polar orthorhombic HfO2 (space group 29) with cation-site Gd at 12.5% and compensating O vacancies on 3.12% of the O sublattice, uniform switching through the tetragonal structure, (001) film, ε_biax = 0%, one quasirandom Hf28Gd4O62 cell by r²SCAN+rVV10 → mean displacement of the anion sublattice relative to the cation sublattice 0.409 angstrom, average dynamical charge per anion along the switching path -1.98 e
F-terminated m-HfO2(-111) (18.3 F nm⁻²), O atom (bonded to C; one of 5 alike) of intact adsorbed dicobalt hexacarbonyl tert-butylacetylene, 0.76 nm⁻² coverage by HSE06 ΔSCF on r²SCAN+rVV10 geometries (remark: its lab check passed, but had no case like this; the surface is metastable, as it has a lower form; a bond of the surface opens; less sure, as electrons probably drifted into a level that the hole pulls down) → E_B(O 1s) (adsorbate-free surface E_vac = 0, calibrated to one experimental line) 539.46 eV, O 1s core-level shift with respect to the substrate line 1.52 eV
solid Dy(hfac)3(C4H6N2)2 (C4H6N2 has SMILES Cn1ccnc1), ordered representation of a disordered molecular crystal, in space group C2/c, primitive cell containing 2 formula units by rev-vdW-DF2 (remark: the volume may be wrong, to judge by measurements) → mean Dy–O bond distance 2.352 angstrom, mean Dy–N bond distance 2.455 angstrom, shortest intermolecular F···H distance 2.34 angstrom, minimum intermolecular C–C distance 3.37 angstrom, shortest intermolecular F···C distance 3.12 angstrom, shortest intermolecular Dy···C distance 4.37 angstrom
Ga1 N1, N_i-Fe_Ga complex, total magnetic moment 3 μB for q = +1 and 4 μB for q = 0, metastable configuration at q = +1 by r²SCAN + one-dimensional multiphonon theory with HSE06 coupling (remark: may be a broken-symmetry spin state; other routes probably dominate; such values missed their lab check badly, and real capture can be far faster) → electron capture cross-section σ_n at 300 K via direct multiphonon emission, defect charge q = +1 before capture 1.3e-21 cm²
otherwise clean 2×2-reconstructed GaAs(111)A, reaction AsH3(g) + Cl* → AsH2* + HCl(g) (exchange with a surface group; the molecule's H atom bonds to the surface group's Cl atom, and the rest of the molecule stays on the surface) at a surface Ga atom, As-H at a neighbouring site, 1.66 nm² periodic surface cell by transition-state theory on r²SCAN+rVV10 (remark: not checked against measurements; the products lie above the transition state) → common logarithm of the barrier-crossing frequency per free site, in s⁻¹, from the gas at 1 Torr and 400 °C -2.8, common logarithm of the barrier-crossing frequency per free site, in s⁻¹, from the gas at 1 Torr and 550 °C -1.8, common logarithm of the barrier-crossing frequency per free site, in s⁻¹, from the gas at 1 Torr and 700 °C -1.0, base-10 logarithm of the rate constant (s⁻¹) at 400 °C, with the adsorbed state as the initial state 3.3, base-10 logarithm of the rate constant (s⁻¹) at 550 °C, with the adsorbed state as the initial state 4.9, base-10 logarithm of the rate constant (s⁻¹) at 700 °C, with the adsorbed state as the initial state 6.0
a-In–Ga–Zn–O with cation ratio In:Ga:Zn = 1:3:2, O atom (neighbours Ga at 1.79 Å (which has 4 O), Ga at 1.96 Å (5 O), In at 2.33 Å (4 O); 3.23 Å from the defect) at an O vacancy with one H 2.5 Å away (charge -1; as H on metal; the missing O was bonded to 2 In, 1 Ga and 1 Zn; the metals nearest to the vacant site are In at 1.8 Å, In at 1.9 Å, Ga at 2.3 Å, Zn at 2.5 Å and Zn at 3.7 Å) by DFT-r2SCAN (remark: such values missed their lab check; a learned potential made the glass; metals trap two of the electrons, and in HSE06 such forms are almost never as stable as charge +1) → oxygen-17 quadrupolar coupling C_Q 5.42 MHz, quadrupole asymmetry parameter η 0.31
In-site-doped InN (P63mc, [Ge]/([Ge]+[In]) = 6.25%, N_Ge = 2.0×10²¹ cm⁻³), neutral dopants in a periodic supercell, undoped r2SCAN lattice parameters, without SOC by TASK on r²SCAN geometries (remark: the same calculation in HSE06 missed its lab check) → increase in the optical gap ΔE_g,opt (undoped host, rigid bands, equal electron density) 2.334 eV, Drude effective mass of the dopant-free host with as many conduction electrons, modelled with rigid bands 0.525 m_e, unscreened plasma frequency ħω_p (rigid-band model of the undoped host, same electron density) 2.30 eV
amorphous Ta2O5 with 4.7 OH per nm², Cl atom (in AlCl2; bonded to Al) of the adsorbed product of the step O-H* + AlCl3 → O-AlCl2* + HCl, coverage 0.79 per nm² by r²SCAN ΔSCF on r²SCAN+rVV10 geometries (remark: not checked against measurements; one small patch, and a learned potential made the glass; the surface is metastable, as it has a lower form; the product may have lower forms) → ΔBE(Cl 2p3/2) vs. Cl bonded to Al in AlCl3(g) -3.52 eV, initial-state contribution to the Cl 2p3/2 core-level shift relative to Cl bonded to Al in gas-phase AlCl3 -2.56 eV, final-state component ΔE_final of the Cl 2p3/2 shift from Cl bonded to Al in AlCl3 gas -0.96 eV
a free-standing (101) film of 6 cation layers cut from tetragonal (P42/nmc) Hf0.5Zr0.5O2, indexed on a 3.6 × 3.6 × 5.2 Å cell, Hf and Zr in alternate planes, with 2 H2O taken up on each face, doped with 2 La for Hf and 1 O vacancy per 45 Å² cell, dopants in the middle layers by LDA on r²SCAN+rVV10 geometries (remark: not checked against measurements; the doped film is only metastable; sensitive to the arrangement of H; its sign can depend on which middle layer the dopants took) → change in the vacuum-level step ΔE_vac due to doping (high-E_vac minus low-E_vac surface, labeled before doping) -0.03 eV
InGaZnO4 quenched into the amorphous state at 3 K ps⁻¹, O atom (bonded to 1 In, 1 Ga and 1 Zn; 2.73 Å from the defect) at an O vacancy holding one H (charge -1; as H on metal; the missing O was bonded to 1 In, 1 Ga and 2 Zn; nearest metals Zn at 1.3 Å, Ga at 1.9 Å, Zn at 1.9 Å, In at 2.6 Å and Ga at 3.2 Å) by HSE06 on r²SCAN geometries (remark: such values missed their lab check; a learned potential made the glass; it may ionize in a larger cell; metals trap two of the electrons, and in HSE06 such forms are almost never as stable as charge +1; the sign means little, as η is near 1) → oxygen-17 quadrupolar coupling C_Q 4.34 MHz
beta-Si3N4 (P6_3/m), C_Si-B_Si complex, total magnetic moment 1 μB for q = 0 and 0 μB for q = -1, metastable configuration at q = 0 by DD-r²SCAN (remark: the pair isn't bound at some charges; such values missed their lab check) → reorganisation energy λ for q = 0, starting at the q = -1 equilibrium geometry 0.83 eV, HR factor, q = 0, starting at the q = -1 geometry 11, ħω_eff, charge state q = 0, along the 0/-1 configuration coordinate 63 meV, reorganisation energy λ for q = -1, starting at the q = 0 equilibrium geometry 1.03 eV, HR factor, q = -1, starting at the q = 0 geometry 13, ħω_eff, charge state q = -1, along the 0/-1 configuration coordinate 75 meV
amorphous In-Zn oxide (In:Zn = 2:1), O atom (bonded to 4 Zn; 2.84 Å from the defect) at an O vacancy holding one H (charge +1; as H on metal; the missing O was bonded to 3 In and 1 Zn; nearest metals In at 2.0 Å, Zn at 2.2 Å, In at 2.2 Å, In at 2.7 Å and Zn at 3.3 Å) by DFT-r2SCAN (remark: such values missed their lab check; a learned potential made the glass) → oxygen-17 quadrupolar coupling C_Q 2.39 MHz, quadrupole asymmetry parameter η 0.35
amorphous In-Ga-Zn oxide (In:Ga:Zn = 5:1:3), In atom (with a share of the trapped electrons; neighbours O at 2.11, 2.19, 2.20 and 2.22 Å; nearest metal In at 2.96 Å; 1.9 Å from the defect) at an O vacancy (charge 0; the missing O was bonded to 4 In; nearest metals In at 1.8 Å, In at 1.9 Å, In at 1.9 Å, In at 3.6 Å and In at 3.7 Å) by HSE06 ΔSCF on r²SCAN geometries (remark: not checked against measurements; a learned potential made the glass) → In 3d core-level binding energy shift relative to the In average in the defect-free film -0.13 eV
Bi1 Sb1 Te3 (P2/m), Ga_Bi defect, atomically ordered alloy by r²SCAN+rVV10 with HSE06 band edges (remark: a further charge may be stable; this method missed its lab check) → maximum stable charge state 0.00 e
gaseous InH2(NHtBu), name: (tert-butylamido)dihydridoindium by binary-encounter-Bethe (BEB) theory on G0W0 levels//ωB97X-D3(BJ) (remark: not checked against measurements) → peak position of the electron-impact ionization cross section 73 eV
In-site-doped InP (F-43m) with 6.1×10²⁰ Hf atoms per cm³ (3.12% of that sublattice), neutral dopants in a periodic supercell, lattice constants fixed at the undoped r2SCAN+rVV10 values, without SOC by DFT-r2SCAN (remark: not checked against measurements; dopant states pin the Fermi level, so the carrier count is an estimate) → Fermi energy measured from the bottom of the conduction band 0.476 eV
Si (Fd-3m), La on an interstitial site at the Shockley partial with a 90° angle between Burgers vector and dislocation line, Burgers vector 1/6⟨112⟩, line along ⟨110⟩, glide plane (111), core structure: glide set, with the single-period reconstruction, one defect per 15.4 Å of line by HSE06 on r²SCAN geometries (remark: the same calculation in r2SCAN missed its lab check; the clean core has a lower form, which was corrected for) → defect–dislocation interaction energy, attraction counted as positive, Fermi energy 0.1 eV above the valence band edge 3.31 eV, defect–dislocation interaction energy, attraction counted as positive, Fermi energy 0.98 eV above the valence band edge 2.50 eV
otherwise H-capped (2×2) AlN(0001) bearing adatoms of nitrogen, reaction OH* + H* → H2O(g) (recombinative desorption) at an adatom and the nearest rest atom (N-H and Al-OH), 1.00 nm² surface cell by r²SCAN+rVV10 (remark: this method missed its lab check on barriers; other bonds change too; the saddle may be that of another motion) → reverse reaction barrier relative to the adsorbed product state 1.18 eV, energetic span δE, max(E_j − E_i) with state j after state i, desorption included 4.33 eV
the gas-phase dissociative ionization e⁻ + Sc(NH2)(NEtMe)2 → Sc(NEtMe)2⁺ (rearranged) + NH2 + 2 e⁻ by r²SCAN-D4//ωB97X-D3(BJ) (remark: not checked against measurements) → thermochemical threshold at 0 K 8.92 eV
La atom dissolved interstitially in amorphous Ru72B28, geometry-optimized from the largest cavities, site average by PBEsol on r²SCAN geometries (remark: not checked against measurements; a learned potential made the glass) → formation energy in the La-rich limit (bulk La reference) 0.73 eV
gas-phase reaction B(CH3)3 + HBr → BBr(CH3)2 + CH4 by ωB97M-V//ωB97X-D3(BJ) → Eckart transmission coefficient for the highest-energy transition state at 100 °C 1.8, Eckart transmission coefficient for the highest-energy transition state at 200 °C 1.4, Eckart transmission coefficient for the highest-energy transition state at 300 °C 1.3, Eckart transmission coefficient for the highest-energy transition state at 400 °C 1.2
polar orthorhombic HfO2 (space group 29) with cation-site Y at 12.5% and compensating O vacancies on 3.12% of the O sublattice, (111) film with ε_xx = ε_yy = +2% in the film plane, one Hf28Y4O62 SQS supercell, homogeneous reversal via space group Pbcm, O atoms traversing the cation planes by DFT-r2SCAN (remark: not checked against measurements) → ferroelectric switching barrier 205.2 meV per formula unit, E_reversed − E_initial (dopants fixed in place) 20.3 meV per formula unit, ferroelectric polarization P_s along c, half of the total reversal 2P_s 73.8 μC cm⁻²
gas-phase ligand exchange Zr(N(CH3)2)4 + AlCl3 → Zr(N(CH3)2)3Cl + Al(N(CH3)2)Cl2 by ωB97M-V//ωB97X-D3(BJ) (remark: not checked against measurements) → ΔH of reaction at 298 K -69.5 kJ/mol, reaction Gibbs free energy (T = 100 °C, p = 1 bar) -68.8 kJ/mol, reaction Gibbs free energy (T = 200 °C, p = 1 bar) -69.2 kJ/mol, reaction Gibbs free energy (T = 300 °C, p = 1 bar) -69.6 kJ/mol, reaction Gibbs free energy (T = 400 °C, p = 1 bar) -70.1 kJ/mol
the aqueous cleavage of the Si-N bond of Si(NH2)3-NH2 (a cluster model of silicon nitride) by HF, no further explicit waters, etchant at 1 mol/L, associative path by ωB97M-V/SMD//B3LYP-D4 (remark: this method missed its lab check) → reactant complex (RC) electronic energy relative to infinitely separated reactants -52.5 kJ/mol, ΔE_elec of TS1 (Si–F formation, H transfer) vs. separated reactants -32.7 kJ/mol, electronic energy change on forming the intermediate adduct from the isolated reactants -116.5 kJ/mol, TS2 electronic energy (Si-N bond breaks, vs. free reactants) -90.8 kJ/mol, electronic energy ΔE of the product complex referenced to the free reactants -104.1 kJ/mol
ZnEt2 adsorbed on fluorinated hexagonal La2O3(0001), with 15.0 F per nm², coverage 0.83 per nm², intact by ωB97M-V//r²SCAN+rVV10 (remark: not checked against measurements; one of several forms of this termination; the surface is metastable, as it has a lower form) → E_slab+ads − E_slab − E_ads,free -0.75 eV
α-cristobalite SiO2(101) surface with 4.9 single silanol groups per nm², band of the rock of CH3 bonded to Si (the highest in wavenumber of 3 such; 3 modes per cell) at the reacting site before the step O-SiMe3* + ZrCp(NMe2)3 → O-Zr(C5H5)(NMe2)2* + SiMe3(NMe2) (earlier: SiMe3(NMe2) binds at O-H and loses NMe2 as HNMe2), cell area 1.6 nm² by DFT-PBEsol (remark: not checked against measurements) → infrared band strength per cell for out-of-plane polarisation 50 km/mol
polar Pca2₁ ZrO2 with cation-site Al and anion-site Cl fractions of 6.25% and 3.12% respectively, no applied stress, one quasirandom Zr30Al2O62Cl2 supercell, single-domain homogeneous reversal, Pbcm-mediated, O crossing from one side of the cation planes to the other by DFT (LDA) (remark: not checked against measurements) → ferroelectric switching barrier 114.4 meV per formula unit, E_reversed − E_initial (dopants fixed in place) 0.3 meV per formula unit, ferroelectric polarization P_s along c, half of the total reversal 2P_s 71.7 μC cm⁻²
solid Zr(C11H19O2)4 (C11H19O2 has SMILES CC(C)C(=O)C=C([O-])CC(C)(C)C), molecular crystal, space group C2/c, 2 formula units per primitive cell, hypothetical packing copied from the Hf analogue by r²SCAN+rVV10//rev-vdW-DF2 (remark: the same calculation in rev-vdW-DF2 missed its lab check on differences between like compounds; melting and decomposition are ignored; a very soft mode may overstate the entropy and pressure) → decadic logarithm of the saturation pressure p_sat in Pa at 25 °C -13.6, decadic logarithm of the saturation pressure p_sat in Pa at 200 °C -0.5, decadic logarithm of the saturation pressure p_sat in Pa at 250 °C 1.6, decadic logarithm of the saturation pressure p_sat in Pa at 300 °C 3.4, temperature at which the vapour pressure of the solid reaches 1 Torr 536 K
interstitial hydrogen near the 4H-SiC(1-100)/SiO2 interface, 1.8 Å into the amorphous SiO2 from interface 2, bonded to 1 O at charge +1, bonded to 1 C at charge -1, Fermi level at the VBM of 4H-SiC, against H2 molecules by HISS (remark: one site in one model; the H stays a proton, with its electrons on the stack's own atoms; not checked against measurements) → defect formation energy in charge state 0 -0.16 eV
H/Si0.5Ge0.5(100)-(2×1) with 1 H on every dimer atom, reaction Si-H* + InMe3 → Si-InMe2* + CH4 (ligand exchange on a hydrogen-ended surface), 1.22 nm² surface cell by ωB97M-V//r²SCAN+rVV10 with a CCSD(T) cluster correction (remark: not checked against measurements; one random arrangement of the alloy) → E_ads of the unreacted molecule (negative = bound) -0.59 eV, energy of the separated products relative to the separated reactants -1.24 eV, pre-desorption reaction energy, from separated reactants to adsorbed products -1.40 eV, product desorption energy 0.16 eV
reaction CH4* → CH3* + H* on Ru/Si-terminated CsCl-type RuSi(110) precovered with 8.2 CH3 per nm², surface cell area 0.97 nm² by rev-vdW-DF2 (remark: this method missed its lab check on clean surfaces' barriers; the surface itself rearranges; the layer rearranges into a higher form than its reference, and a lower one may exist; the barrier may be too high, as the path starts above the reactants' lowest state) → reverse barrier referenced to the products adsorbed separately 0.44 eV
one Se atom on free-standing monolayer h-BN with a six-atom hole (one ring), where it lands by r²SCAN+rVV10 → separation from the middle plane of the host sheet 0.01 angstrom, net atomic charge of Se from Bader analysis -0.10 e, PAW-sphere magnetic moment of Se 0.00 Bohr magnetons, minimum interatomic distance d_min between guest selenium and the sheet's boron 1.99 angstrom, minimum interatomic distance d_min between guest selenium and the sheet's nitrogen 1.99 angstrom, maximum atomic displacement in the sheet 0.32 angstrom